[HSE06] MoP (molybdenum phosphide) in P3m1, no. 156, Bi on the Mo site (Bi_Mo), 1 out of 18: density of electronic states g(E) within roughly 0.4 eV on either side of the Fermi level = 0.292 states/eV per atom
[LDA] TiV5Mo2 in I4/mmm: density of electronic states g(E) within roughly 0.4 eV on either side of the Fermi level = 1.451 states/eV per atom
[r2SCAN] CuO (cupric oxide) in P42/mmc, no. 131, Pb on the Cu site (Pb_Cu), with 12.5% lead: density of electronic states g(E) within roughly 0.4 eV on either side of the Fermi level = 0.511 states/eV per atom
[r2SCAN] AgZn7Ga4 in P-3m1, Mg substituting for Ag, 1 in 4: density of electronic states g(E) within roughly 0.4 eV on either side of the Fermi level = 0.257 states/eV per atom